Computed values

harmonic transition-state theory on optB88-vdW//rev-vdW-DF2 run on reaction AlH(dmap)* → AlH* + dmap* on Al-terminated θ-CuAl2(001), dmap: 1-dimethylamino-2-propoxide (remark: the same calculation in rev-vdW-DF2 missed its lab check on barriers; DFT didn't follow the whole path) finished: log10(k1/s⁻¹), forward step, T = 200 °C = 0.8, log10(k1/s⁻¹), forward step, T = 300 °C = 2.9, log10(k1/s⁻¹), forward step, T = 400 °C = 4.4, log₁₀(k_−1/s⁻¹), reverse step, per site with θ = 1 for each reacting adsorbate, T = 300 °C = 3.7
harmonic transition-state theory on optB88-vdW//rev-vdW-DF2 run on decomposition of chemisorbed or physisorbed Ni(CH2CHCH2) to surface-bound Ni(CH2CHCH) and H on Ni/Si-terminated NiSi(111) (remark: the same calculation in rev-vdW-DF2 missed its lab check on barriers; the barrier may be too low, as DFT didn't follow the whole path) finished: log10(k1/s⁻¹), forward step, T = 200 °C = 0.5, log10(k1/s⁻¹), forward step, T = 300 °C = 2.7, log10(k1/s⁻¹), forward step, T = 400 °C = 4.3, log₁₀(k_−1/s⁻¹), reverse step, per site with θ = 1 for each reacting adsorbate, T = 300 °C = 1.2
harmonic transition-state theory on r2SCAN+rVV10//rev-vdW-DF2 run on the reaction Me-amd* + HCOOH* → HMe-amd* + HCOO* on Cu(111), HMe-amd: N,N'-dimethylacetamidine, Me-amd: N,N'-dimethylacetamidinate (remark: the same calculation in rev-vdW-DF2 missed its lab check on barriers) finished: log10 of the forward rate coefficient in s⁻¹ per surface site at 200 °C, for unit coverages of the reactants = 12.4, log10 of the forward rate coefficient in s⁻¹ per surface site at 300 °C, for unit coverages of the reactants = 12.2, log10 of the forward rate coefficient in s⁻¹ per surface site at 400 °C, for unit coverages of the reactants = 12.1, log₁₀(k_−1/s⁻¹), reverse step, per site with θ = 1 for each reacting adsorbate, T = 300 °C = 9.1
harmonic transition-state theory on r2SCAN+rVV10//rev-vdW-DF2 run on decomposition step of surface-bound cyclic C(CC)CHCHC(CH)CHCH to cyclic C(C)CHCHC(CC)CHCH plus adsorbed H on Ru(0001) (remark: the same calculation in rev-vdW-DF2 missed its lab check on barriers) finished: log10(k1/s⁻¹), forward step, T = 200 °C = 8.8, log10(k1/s⁻¹), forward step, T = 300 °C = 9.6, log10(k1/s⁻¹), forward step, T = 400 °C = 10.2, log₁₀(k_−1/s⁻¹), reverse step, per site with θ = 1 for each reacting adsorbate, T = 300 °C = 6.8
harmonic transition-state theory on RPBE//rev-vdW-DF2 run on *CH2 + *O → *CH + *OH on Mo(111) finished: log10 of the forward rate coefficient in s⁻¹ per surface site at 200 °C, for unit coverages of the reactants = 6.5, log10 of the forward rate coefficient in s⁻¹ per surface site at 300 °C, for unit coverages of the reactants = 7.5, log10 of the forward rate coefficient in s⁻¹ per surface site at 400 °C, for unit coverages of the reactants = 8.3, log₁₀(k_−1/s⁻¹), reverse step, per site with θ = 1 for each reacting adsorbate, T = 300 °C = 7.9
harmonic transition-state theory on rev-vdW-DF2 run on dissociation of adsorbed PF2 into PF* and F* on Al-terminated RuAl(100) (remark: this method missed its lab check on barriers; further bonds break past the saddle) finished: log10(k1/s⁻¹), forward step, T = 200 °C = 10.8, log10(k1/s⁻¹), forward step, T = 300 °C = 11.1, log10(k1/s⁻¹), forward step, T = 400 °C = 11.3, log₁₀(k_−1/s⁻¹), reverse step, per site with θ = 1 for each reacting adsorbate, T = 300 °C = -3.3
harmonic transition-state theory on optB88-vdW//rev-vdW-DF2 run on the reaction NO* → N* + O* on Ir(111) (remark: the same calculation in rev-vdW-DF2 missed its lab check on barriers) finished: log10(k1/s⁻¹), forward step, T = 200 °C = 0.8, log10(k1/s⁻¹), forward step, T = 300 °C = 2.9, log10(k1/s⁻¹), forward step, T = 400 °C = 4.4, log₁₀(k_−1/s⁻¹), reverse step, per site with θ = 1 for each reacting adsorbate, T = 300 °C = -5.9
harmonic transition-state theory on optB88-vdW//rev-vdW-DF2 run on the reaction Rh(hfac)(CO)2* + H* → Rh(CO)2* + Hhfac* on Rh(111), Hhfac: hexafluoroacetylacetone (enol), hfac: hexafluoroacetylacetonate (remark: the same calculation in rev-vdW-DF2 missed its lab check on barriers; the saddle is only one stage's, and another may be higher; DFT didn't follow the whole path) finished: log10 of the forward rate coefficient in s⁻¹ per surface site at 200 °C, for unit coverages of the reactants = -0.4, log10 of the forward rate coefficient in s⁻¹ per surface site at 300 °C, for unit coverages of the reactants = 2.2, log10 of the forward rate coefficient in s⁻¹ per surface site at 400 °C, for unit coverages of the reactants = 4.0, log₁₀(k_−1/s⁻¹), reverse step, per site with θ = 1 for each reacting adsorbate, T = 300 °C = 6.1
harmonic transition-state theory on r2SCAN+rVV10//rev-vdW-DF2 run on decomposition of chemisorbed or physisorbed AlBrCl3 to surface-bound AlCl3 and Br on Al/Sc-terminated Al3Sc(111) (remark: the same calculation in rev-vdW-DF2 missed its lab check on barriers) finished: log10(k1/s⁻¹), forward step, T = 200 °C = 10.0, log10(k1/s⁻¹), forward step, T = 300 °C = 10.4, log10(k1/s⁻¹), forward step, T = 400 °C = 10.7, log₁₀(k_−1/s⁻¹), reverse step, per site with θ = 1 for each reacting adsorbate, T = 300 °C = 3.8
harmonic transition-state theory on RPBE//rev-vdW-DF2 run on SiF2CH3* → CH3* + SiF2* on Si-terminated CoSi2(111) finished: log10(k1/s⁻¹), forward step, T = 200 °C = 3.5, log10(k1/s⁻¹), forward step, T = 300 °C = 4.9, log10(k1/s⁻¹), forward step, T = 400 °C = 6.0, log₁₀(k_−1/s⁻¹), reverse step, per site with θ = 1 for each reacting adsorbate, T = 300 °C = 7.2
harmonic transition-state theory on RPBE//rev-vdW-DF2 run on reaction W((CH3)3CN)2* → W(CH3C(CH2)(CH3)N)((CH3)3CN)* + H* on W(110) finished: log10(k1/s⁻¹), forward step, T = 200 °C = -2.4, log10(k1/s⁻¹), forward step, T = 300 °C = 0.0, log10(k1/s⁻¹), forward step, T = 400 °C = 1.7
harmonic transition-state theory on RPBE//rev-vdW-DF2 run on reaction Ti(N(CH3)2)4* → Ti(CH3NCH2)(N(CH3)2)3* + H* on Si-terminated C54-TiSi2(111) precovered with 8.8 Si per nm², 1.82 nm² cell (remark: the barrier may be far too high, as the path may not begin at the reactant's lowest pose; the search may have missed a lower arrangement of the layer; may be too fast, as any rise to the separated fragments isn't counted; the reactant is unbound in this method, so this means little) finished: log10(k1/s⁻¹), forward step, T = 200 °C = 4.5, log10(k1/s⁻¹), forward step, T = 300 °C = 6.2, log10(k1/s⁻¹), forward step, T = 400 °C = 7.4
harmonic transition-state theory on optB88-vdW//rev-vdW-DF2 run on the reaction Ti(N(CH3)2)Cl* → TiCl* + N(CH3)2* on Al-terminated γ-TiAl(110) (remark: the same calculation in rev-vdW-DF2 missed its lab check on barriers) finished: log10(k1/s⁻¹), forward step, T = 200 °C = 0.7, log10(k1/s⁻¹), forward step, T = 300 °C = 2.7, log10(k1/s⁻¹), forward step, T = 400 °C = 4.1, log₁₀(k_−1/s⁻¹), reverse step, per site with θ = 1 for each reacting adsorbate, T = 300 °C = 8.8
harmonic transition-state theory on r2SCAN+rVV10//rev-vdW-DF2 run on reaction Mo(N(CH3)2)4* → Mo(CH3NCH2)(N(CH3)2)3* + H* on Si-terminated hexagonal MoSi2(10-11) (remark: the same calculation in rev-vdW-DF2 missed its lab check on barriers; the barrier may be too low, as DFT didn't follow the whole path) finished: log10(k1/s⁻¹), forward step, T = 200 °C = 2.9, log10(k1/s⁻¹), forward step, T = 300 °C = 4.9, log10(k1/s⁻¹), forward step, T = 400 °C = 6.4, log₁₀(k_−1/s⁻¹), reverse step, per site with θ = 1 for each reacting adsorbate, T = 300 °C = -0.8, log10 of the reaction probability per gas-surface collision at 300 °C = 0.0